Calculated properties

1. cubic Hf₃Zn₃N (Fd-3m, cubic), face: (1 1 1): r2SCAN+rVV10 surface energy of the most stable (111) termination 1.99 J/m², work function of the most stable (111) termination 4.25 eV